First-principles data

Pb3HfZr2O9 in Cmmm by LAK (remark: doubtful: it includes the strain energy of another functional's geometry) => E_form -2.84 eV per atom
Ta2In3 in P4/m by DFT-r2SCAN => N(E) within ~0.2 eV of EF 0.537 states/eV per atom